DFT results

Hf5TiZr2O2 (I4/mmm) was studied in MACE-MPA-0 (machine-learned potential), where its E_f equals -1.09 eV atom⁻¹.

Within CHGNet 0.3.0 (machine-learned potential), CoK2F2Br2 (#12) is found to have a bulk modulus K of 23 GPa.

Within PET-MAD-S 1.6+D3(BJ) (machine-learned potential), Ca4Sr2SeTe5 (#12) is found to have a mean atomic volume of 32.3 Å³/atom.

Within r2SCAN, the (11-20) face of AuPt2Fe (#166) (6.9 Å thick film) is found to have a work function Φ of 4.81 eV.

Neutral antisite Y on the In sublattice (YIn) in In2Pd9Y (#123) (calculated in a cell of 24 atoms) was studied in r2SCAN, where its avg. 1NN radial relaxation around the defect (+ outward, − inward) equals 0.033 angstrom and its maximum displacement of a host atom from its unrelaxed position equals 0.084 angstrom.

The (010) face of Nb2Hf2CN2 (#44) (11.1 Å thick film) was studied in PBEsol, where its specific surface energy equals 1.88 J/m^2.

Within r2SCAN, a neutral native Al interstitial (Al_i) in Al5Ir (#140) (calculated in a cell of 24 atoms) is found to have a density of states N(E) averaged over approximately E_F ± 0.4 eV of 0.210 states/eV per atom.

Within PBEsol, Cr substituting for Al in PdAl (P213) (1 in 16) is found to have a cell length a of 4.854 angstrom, an average of the 7 shortest interatomic distances from the doping site of 2.642 angstrom and a ΔV/V (per-atom volumes) of 0.197 %.

Within HSE06, Ni4Zr3Ge2Si2 (#12) is found to have a density of states N(E) averaged over approximately E_F ± 0.4 eV of 0.276 states/eV per atom.

Within SevenNet-0 (machine-learned potential), AlRuLa2O6 (#148) is found to have a mean atomic volume of 12.0 Å³/atom.

WMoS3Te (Pm) was studied in rev-vdW-DF2, where its mean atomic volume equals 20.0 Å³/atom.

The (001) face of Mo2V (#139) (18.4 Å thick film) was studied in PET-OMat-S (machine-learned potential), where its specific surface energy equals 3.36 J/m^2.

Within HSE06, In2Ga2TeS3 (Fmm2) (remark: doubtful: it includes the strain energy of another functional's geometry) is found to have an energy of mixing ΔE_mix (reference states: InGaTe2 and InGaS2, both in space group I4/mcm) of 20.68 meV atom⁻¹.

An Al atom occupying an In lattice site (AlIn) in Ga2In4As5Sb (#3) (on 1 of 8 sublattice sites) was studied in r2SCAN, where its cell length a equals 5.997 angstrom, its lattice constant b equals 5.996 angstrom, its c equals 9.498 angstrom, its average of the 4 shortest interatomic distances from the doping site equals 2.525 angstrom and its ΔV/V (per-atom volumes) equals -1.873 %.

Within rVV10+U, PuBr3-type neodymium(III) bromide is found to have a largest local spin magnetic moment μ_spin of 2.883 μ_B.

Within r2SCAN, the (010) face of BiIn2IrO8 (#65) (10.4 Å thick film) (remark: not the ground state) is found to have a net spin moment of 0.17 Bohr magnetons per atom.

Within r2SCAN+D3(BJ), a sheet of Cu2Sb2Se5 (C2/m) (2 layers) is found to have a work function Φ of 5.59 eV.

Within HSE12, the (100) face of ordered HgSe0.5Te0.5 (#31) (4.5 Å thick film) is found to have a theoretical band-gap energy of 2.17 eV.

Within PBEsol, Al6OsReU4 (#164) is found to have a density of states N(E) averaged over approximately E_F ± 0.4 eV of 1.622 states/eV per atom, a spin polarization near the Fermi level of 40.97 % and a largest local spin magnetic moment μ_spin of 1.814 μ_B.

Within PBEsol, a Co atom occupying a Rh lattice site (CoRh) in Rh4YCaGe4 (#65) (on 1 of 12 sublattice sites) is found to have a density of states N(E) averaged over approximately E_F ± 0.4 eV of 0.455 states/eV per atom.

Within HSE06, a Sn atom occupying an Al lattice site (SnAl) in AlGa4Rh (#140) (on 1 of 4 sublattice sites) is found to have a density of states N(E) averaged over approximately E_F ± 0.4 eV of 0.319 states/eV per atom.

Within AM05, a P atom occupying a S lattice site (PS) (site 4 of 4) in Zn5CdS4Te2 (#156) (on 1 of 16 sublattice sites) (remark: doubtful: it includes the strain energy of another functional's geometry) is found to have a ΔE_sub of 2.02 eV.

Within PBEsol, the (0001) face of FeCr3 (#166) (4.8 Å thick film) is found to have a work function Φ of 4.28 eV.

Within HSE06, Mo substituting for Zr (16-fold site) in Zr2CoGa (P21/m) (1 in 16) (remark: doubtful: it includes the strain energy of another functional's geometry) is found to have a ΔE_sub of 1.38 eV.

Within HSE06, an As atom occupying a Ru lattice site (AsRu) (site 2 of 2) in 9R-barium ruthenium trioxide (on 1 of 6 sublattice sites) is found to have a ΔE_sub of -1.45 eV.

Within r2SCAN, a (110) film of MgGeO3 (about 8 Å thick, with Se for the outermost O) is found to have an ionization potential (IP) of 5.07 eV.

Within SOGGA, tetragonal dimagnesium titanate is found to have an E_f of -2.91 eV atom⁻¹. As measured, Mg2TiO4 (Fd-3m) has a formation enthalpy of -2164 kJ/mol (298 K).

ZnReF6 (R-3) was studied in PBEsol (remark: doubtful), where its hole effective mass m_h* harmonically averaged over directions equals 5.420 mₑ.

A P atom occupying a S lattice site (PS) (next to 4 Zn) in Zn2MgS3 (#157) (on 1 of 18 sublattice sites) was studied in PBEsol (remark: doubtful: the moment doesn't fit the electron count, so bands are partly filled on this k-mesh), where its total magnetic moment per cell equals 0.505 μ_B and its largest local spin magnetic moment μ_spin equals 0.101 μ_B.

Within r2SCAN, the (11-20) face of Cu2YMg2Ge2 (#166) (8.4 Å thick film) is found to have a density of states N(E) averaged over approximately E_F ± 0.2 eV of 0.220 states/eV per atom.

Within PBEsol, ordered In0.125Ga0.875P0.75As0.25 (#8) is found to have a theoretical largest eigenvalue gap in the neighborhood of the Fermi level of 1.018 eV and a theoretical energy gap between occupied and unoccupied states of 1.018 eV.

Within PET-MAD-S 1.6 (machine-learned potential), Nb2TiMoC4 (I-4m2) is found to have an arithmetic mean of the Voigt and Reuss shear moduli of 150.2 GPa, a Young's modulus (Voigt–Reuss–Hill average) of 379.3 GPa, a C11 of 580.2 GPa, a C12 of 108.0 GPa, a C13 of 108.0 GPa and a C33 of 587.0 GPa.